First-principles data

- Ca2ZnAsN (P21/m): r²SCAN+rVV10 crystallographic density Dx 4.03 g/cc, formation energy ΔEcp relative to the most competing phases -36 meV/atom, cohesion energy 3.87 eV/atom
- Nb₅Sr₅O₁₇ (Immm, orthorhombic): DFT-PBEsol crystallographic density Dx 5.28 g/cc, formation energy ΔEcp relative to the most competing phases -1 meV/atom, D(EF) 0.09 per eV per atom
- Y₂AsO (Pmmn, orthorhombic): DFT-r2SCAN crystallographic density Dx 5.32 g/cc, formation energy ΔEcp relative to the most competing phases 44 meV/atom, cohesion energy 5.96 eV/atom, D(EF) 0.33 per eV per atom
- Fe6Ga2B (Fm-3m): DFT-r2SCAN crystallographic density Dx 7.62 g/cc, formation energy ΔEcp relative to the most competing phases 145 meV/atom, cohesion energy 4.45 eV/atom, D(EF) 0.81 per eV per atom
- RuW₃₁ (Fm3̄m, cubic), spin-paired calculation: DFT-r2SCAN crystallographic density Dx 19.00 g/cc, cohesion energy 7.89 eV/atom, D(EF) 0.573 per eV per atom
- Sn₁₆In₃₁NiSe₁₆ (P2, monoclinic): r²SCAN+rVV10 crystallographic density Dx 5.50 g/cc, formation energy ΔEcp relative to the most competing phases 82 meV/atom, cohesion energy 3.17 eV/atom, D(EF) 0.00 per eV per atom
- Ti2Co3Sn (P-3m1): DFT-r2SCAN crystallographic density Dx 7.88 g/cc, formation energy ΔEcp relative to the most competing phases -6 meV/atom, cohesion energy 4.86 eV/atom, D(EF) 0.26 per eV per atom
- CoY₃O₆ (R3̄, rhombohedral): r²SCAN+rVV10 crystallographic density Dx 5.44 g/cc, formation energy ΔEcp relative to the most competing phases 70 meV/atom, cohesion energy 6.72 eV/atom